- Al(CH3CH(CH2)CH3)2Cl adsorbed on Al/Ni-terminated NiAl(110): r2SCAN+rVV10//rev-vdW-DF2 (remark: the same calculation in rev-vdW-DF2 missed its lab check on binding energies) adsorption free energy in the harmonic approximation at 200 °C and 10 Pa -0.24 eV, adsorption free energy in the harmonic approximation at 300 °C and 10 Pa 0.05 eV, adsorption free energy in the harmonic approximation at 400 °C and 10 Pa 0.34 eV
- Al(CH<sub>3</sub>)<sub>3</sub> on the (10-15) surface of ruthenium: r2SCAN+rVV10//rev-vdW-DF2 (remark: the same calculation in rev-vdW-DF2 missed its lab check on binding energies; some starts fell apart, so it may be short-lived) adsorption free energy in the harmonic approximation at 200 °C and 10 Pa -1.74 eV, adsorption free energy in the harmonic approximation at 300 °C and 10 Pa -1.47 eV, adsorption free energy in the harmonic approximation at 400 °C and 10 Pa -1.21 eV
- N2H4 adsorbed on W(110): RPBE//rev-vdW-DF2 (remark: the same calculation in rev-vdW-DF2 missed its lab check on binding energies) adsorption free energy in the harmonic approximation at 200 °C and 10 Pa 0.27 eV, adsorption free energy in the harmonic approximation at 300 °C and 10 Pa 0.53 eV, adsorption free energy in the harmonic approximation at 400 °C and 10 Pa 0.79 eV
- CH<sub>3</sub>CH<sub>2</sub>CHCH<sub>2</sub> on the (110) surface of molybdenum: rev-vdW-DF2 (remark: this method missed its lab check on binding energies) adsorption free energy in the harmonic approximation at 200 °C and 10 Pa -0.59 eV, adsorption free energy in the harmonic approximation at 300 °C and 10 Pa -0.30 eV, adsorption free energy in the harmonic approximation at 400 °C and 10 Pa -0.02 eV
- HCl adsorbed on Al-terminated RuAl(100): r2SCAN+rVV10//rev-vdW-DF2 (remark: the same calculation in rev-vdW-DF2 missed its lab check on binding energies) adsorption free energy in the harmonic approximation at 200 °C and 10 Pa 0.66 eV, adsorption free energy in the harmonic approximation at 300 °C and 10 Pa 0.86 eV, adsorption free energy in the harmonic approximation at 400 °C and 10 Pa 1.06 eV
- SiBr<sub>3</sub>Cl adsorbed on tetragonal MoSi<sub>2</sub>(110) with mixed Mo/Si termination: RPBE//rev-vdW-DF2 (remark: the same calculation in rev-vdW-DF2 missed its lab check on binding energies) adsorption free energy in the harmonic approximation at 200 °C and 10 Pa 0.37 eV, adsorption free energy in the harmonic approximation at 300 °C and 10 Pa 0.63 eV, adsorption free energy in the harmonic approximation at 400 °C and 10 Pa 0.88 eV
- adsorbed NH<sub>3</sub> on Si-terminated TaSi<sub>2</sub>(10-12): rev-vdW-DF2 (remark: this method missed its lab check on binding energies) adsorption free energy in the harmonic approximation at 200 °C and 10 Pa 0.31 eV, adsorption free energy in the harmonic approximation at 300 °C and 10 Pa 0.54 eV, adsorption free energy in the harmonic approximation at 400 °C and 10 Pa 0.77 eV
- H<sub>2</sub>O on the (111) surface of platinum: r2SCAN+rVV10//rev-vdW-DF2 (remark: the same calculation in rev-vdW-DF2 missed its lab check on binding energies) adsorption free energy in the harmonic approximation at 200 °C and 10 Pa 0.49 eV, adsorption free energy in the harmonic approximation at 300 °C and 10 Pa 0.69 eV, adsorption free energy in the harmonic approximation at 400 °C and 10 Pa 0.88 eV
- NO adsorbed on Co(0001): optB88-vdW//rev-vdW-DF2 (remark: the same calculation in rev-vdW-DF2 missed its lab check on binding energies) adsorption free energy in the harmonic approximation at 200 °C and 10 Pa -1.37 eV, adsorption free energy in the harmonic approximation at 300 °C and 10 Pa -1.13 eV, adsorption free energy in the harmonic approximation at 400 °C and 10 Pa -0.88 eV
- Hacac adsorbed on Ru/Si-terminated CsCl-type RuSi(110), Hacac: acetylacetone (enol): rev-vdW-DF2 (remark: this method missed its lab check on binding energies) adsorption free energy in the harmonic approximation at 200 °C and 10 Pa 0.64 eV, adsorption free energy in the harmonic approximation at 300 °C and 10 Pa 0.95 eV, adsorption free energy in the harmonic approximation at 400 °C and 10 Pa 1.26 eV
- CH3CH(CH3)NCCH2 adsorbed on Ni/Si-terminated NiSi(111): rev-vdW-DF2 (remark: this method missed its lab check on binding energies) adsorption free energy in the harmonic approximation at 200 °C and 10 Pa -1.13 eV, adsorption free energy in the harmonic approximation at 300 °C and 10 Pa -0.82 eV, adsorption free energy in the harmonic approximation at 400 °C and 10 Pa -0.51 eV
- MoOCl<sub>2</sub> on Mo/N-terminated β-Mo<sub>2</sub>N(001): optB88-vdW//rev-vdW-DF2 (remark: the same calculation in rev-vdW-DF2 missed its lab check on binding energies; some starts fell apart, so it may be short-lived) adsorption free energy in the harmonic approximation at 200 °C and 10 Pa -3.48 eV, adsorption free energy in the harmonic approximation at 300 °C and 10 Pa -3.17 eV, adsorption free energy in the harmonic approximation at 400 °C and 10 Pa -2.87 eV